DFT results

Substitutional vanadium on the Cd site (next to 4 Te) in Hg2Cd3Se2Te3 (space group Cm, monoclinic) (1 in 9) was studied in HSE06, where its computed gap between filled and empty levels equals 0.308 eV, its net spin moment of the cell equals 3 μB and its largest spin moment on one atom equals 2.643 μB.
Sb2AsSe2 (space group C2/m, monoclinic) was studied in r²SCAN+D3(BJ), where its volume equals 26.5 Å³/atom.
Within PBEsol, AuPt2Ru (space group R-3m, rhombohedral) is found to have an elastic Debye temperature of 279.3 K.
Within HSE06, ScY5AsS5 (space group P1, triclinic) is found to have a volume of 20.9 Å³/atom.
Within r2SCAN, a neutral Ba vacancy (site 1 of 3) in LiBa5Nb4O15 (space group R-3m) (25-atom cell) is found to have a density of states within about 0.4 eV of the Fermi level of 0.426 states/eV per atom.
Within HSE06, GaCd2AgSe4 (space group Fmm2, orthorhombic) is found to have a volume of 27.0 Å³/atom.
Within LDA, ZrCoHg (space group P-62m) (remark: doubtful) is found to have a largest spin moment on one atom of 0.009 μB.
A (101)-oriented surface of rutile SnO2 (10.7 Å film) was studied in PBEsol, where its ionization energy equals 7.32 eV. In the lab, SnO2 (P42/mnm) shows an ionisation energy of 8.6 eV.
Within HISS, Cu2SiSe3 (space group Imm2, orthorhombic) (remark: doubtful) is found to have a computed smallest direct gap of 0.897 eV.
AlCuPt2 (space group P4/mmm, tetragonal) was studied in r2SCAN, where its computed band gap equals 0.00 eV.
WNb2SiGe5 (space group C2, monoclinic) was studied in PET-OMAD-S (machine-learned potential), where its shear modulus (Hill average) equals 109.4 GPa, its Young's modulus (Hill average) equals 267.8 GPa, its highest zone-centre vibration of the computed cell equals 354.8 cm⁻¹, its energy of mixing from Nb2WSi6 and Nb2WGe6 in the C222 structure equals 7.978 meV/atom, its Poisson's ratio (Hill average) equals 0.224 and its longitudinal speed of sound in a polycrystal equals 5.782 km/s.
Within r²SCAN+SOC, a Bi_Au^0 center (site 2 of 2) in BiIn10Au4 (space group P-1, triclinic) (30-atom cell) is found to have a density of states within about 0.4 eV of the Fermi level of 0.351 states/eV per atom.
Within SevenNet-0 (machine-learned potential), a neutral Rh-on-Mg antisite in SrMgRh2Ge2 (space group P4mm) (24-atom cell, from the pure elements) is found to have a formation energy of 1.15 eV.
A (010)-oriented slab of Pt3CoFe2 (about 11 Å thick ({110} on the underlying tetragonal axes), with Ru for the outermost Fe) was studied in mBEEF, where its work function equals 5.21 eV.
Zn substituting for Mn in CsMnF4 (space group P4/n) (1 in 4) was studied in LDA (remark: doubtful: it includes the strain energy of another functional's geometry), where its substitution energy equals 0.98 eV.
Within SOGGA, TaSiC2 (space group Cm, monoclinic) (remark: doubtful: it includes the strain energy of another functional's geometry) is found to have a formation energy of 0.03 eV/atom.